formula	symmetry	system	functional	result
Ru2CoNi2Al3 intermetallic	R3m, No. 160	(11-20) face, thickness t = 4.1 Å	r2SCAN	mean distance to the closest neighbouring atom 2.451 Å; distance between the top and bottom atomic planes of the slab 2.253 Å; closest atom–atom distance 2.391 Å
RhAg3Zn4 intermetallic	P4/mmm, No. 123	(110) face, thickness t = 6.5 Å	r2SCAN	mean distance to the closest neighbouring atom 2.646 Å; distance between the top and bottom atomic planes of the slab 4.474 Å; closest atom–atom distance 2.492 Å
Ti2WCu intermetallic	P4/mmm, No. 123	(110) face, thickness t = 8.9 Å	r2SCAN	mean distance to the closest neighbouring atom 2.608 Å; distance between the top and bottom atomic planes of the slab 6.621 Å; closest atom–atom distance 2.580 Å
GaInSSe(100) slab	Pmn21, No. 31	thickness t = 3.9 Å	PBEsol	mean distance to the closest neighbouring atom 2.451 Å; distance between the top and bottom atomic planes of the slab 3.139 Å; closest atom–atom distance 2.287 Å
NaLiTe (sodium lithium telluride)	P4/nmm, No. 129	(100) face, thickness t = 11.2 Å	HSE06	mean distance to the closest neighbouring atom 2.824 Å; distance between the top and bottom atomic planes of the slab 8.985 Å; closest atom–atom distance 2.620 Å
FeC6Sn2N6	P-3, No. 147	sheet, thickness of 2 layers	r²SCAN+D3(BJ)	mean distance to the closest neighbouring atom 1.349 Å; thickness between the outermost atoms 11.34 Å; average spacing between adjacent layers 5.355 Å
AuSn4Sb (gold tin antimonide)	C2/c, No. 15	(001) face, thickness t = 5.9 Å	PBEsol	mean distance to the closest neighbouring atom 2.835 Å; distance between the top and bottom atomic planes of the slab 4.039 Å; closest atom–atom distance 2.809 Å
YScGa intermetallic	P4/nmm, No. 129	(100) face, thickness t = 12.7 Å	r2SCAN	mean distance to the closest neighbouring atom 2.897 Å; distance between the top and bottom atomic planes of the slab 10.72 Å; closest atom–atom distance 2.744 Å
Zr3RuO (zirconium ruthenium oxide)	-	(110) film, approximately 9 Å thick, indexed in the ordered unit cell, with Hf on the outermost Zr sites	PBEsol	mean distance to the closest neighbouring atom 2.276 Å; thickness between the outermost atoms 8.195 Å; minimum distance d_min from a substitution site to any atom in the rest of the slab 2.069 Å
CaAg4ZnGa2 intermetallic	R-3m, No. 166	(10-10) face, thickness t = 5.1 Å	PBEsol	mean distance to the closest neighbouring atom 2.678 Å; distance between the top and bottom atomic planes of the slab 4.077 Å; closest atom–atom distance 2.573 Å
LaIr4Ge6 (lanthanum iridium germanide)	-	(001) film, approximately 9 Å thick, indexed in the ordered unit cell, with Si on the outermost Ge sites	PBEsol	mean distance to the closest neighbouring atom 2.481 Å; thickness between the outermost atoms 8.040 Å; minimum distance d_min from a substitution site to any atom in the rest of the slab 2.419 Å
LaRuCoB2 (lanthanum ruthenium cobalt boride)	I-4m2, No. 119	(100) face, thickness t = 9.4 Å	r2SCAN	mean distance to the closest neighbouring atom 2.183 Å; distance between the top and bottom atomic planes of the slab 7.808 Å; closest atom–atom distance 1.935 Å